Simulation summary

| crystal | space group | case | theory | remark | surface energy γ [J m⁻²] |
|---|---|---|---|---|---|
| LaNi2Al5(0 1 0) slab | Immm | 7.0 Å film | HSE12s+SOC | doubtful: it includes the strain energy of another functional's geometry | 1.73 |
| Pd2Ag7 | P-31m | (10-10) surface, 8.5 Å film | GAM | doubtful: it includes the strain energy of another functional's geometry | 0.90 |
| MnTiF6 | Fm-3m | (001) surface, 7.9 Å film | HISS | doubtful: it includes the strain energy of another functional's geometry | 0.25 |
| Ni3Cu7 | C2/m | (100) surface, 12.4 Å film | r²SCAN+rVV10 | - | 2.60 |